TaW2MoP4 (space group P3m1) by r2SCAN meta-GGA => cell parameter a 3.253 Å, lattice constant c 12.88 Å
Mg2PbSnS4 (space group P2/m) by HSE06 hybrid DFT => cell parameter a 6.760 Å, cell length b 3.904 Å, lattice constant c 6.910 Å